Computed values

crystal; space group; case; functional; remark; result
Pt7Ru; Fm-3m; -; r²SCAN; -; "electron-phonon coupling strength λ 0.571; electronic mean free path at T = 300 K 2.909 nm"
InAcSrO4; I4mm; -; PBEsol; -; average volume per atom 15.6 Å^3/atom
Te4Sb3AsI4; Cm; -; r2SCAN+D3(BJ); -; average volume per atom 36.4 Å^3/atom
Cu2ZrP2; P-3m1; on the lattice of Cu2ZrAs2; SOGGA11; -; DOS within ~0.2 eV of E_F 0.144 states/eV per atom
Hg2Cd3Se5; R3m; on the lattice of Cd3Hg2S5; HSE06; -; calculated lowest direct band-gap energy E_dir 0.798 eV
ZnCuAuTa; F-43m; on the lattice of HfAuCuZn; LDA; -; "DOS within ~0.2 eV of E_F 0.453 states/eV per atom; mean Fermi speed 4.614 10⁵ m/s"
GaPt5P; P4/mmm; -1.5% uniaxial strain along [110]; rMS-RPBEl; -; calculated VBM–CBM gap 0.00 eV
RbK4AuSb2; R-3m; -; vdW-DF-cx; -; E_form -0.54 eV/atom
AlInLa2; P4/mmm; -; PET-MAD-S 1.6 (machine-learned potential); doubtful: it relaxed to a cell whose proportions differ from the given one's by over 8%; E_form -0.48 eV/atom
RbTlBa2Br6; R3; on the lattice of KTlBa2Br6; SOGGA11-X; -; calculated lowest direct band-gap energy E_dir 6.571 eV
Mg6Ca2SrSb6; P-31m; -; WC; doubtful: it includes the strain energy of another functional's geometry; E_form -0.76 eV/atom
GaCu4Fe3; P4/mmm; -; r²SCAN; -; "DOS within ~0.2 eV of E_F 0.632 states/eV per atom; spin polarization near the Fermi level -50.80 %; maximum atom-resolved spin moment 3.061 μ_B"